First-principles data

Task: estimate the DFT-PBEsol result for tetragonal ScTiNi4Al2 (#123).
Answer: DOS near E_F (about ±0.4 eV) 0.680 states/eV per atom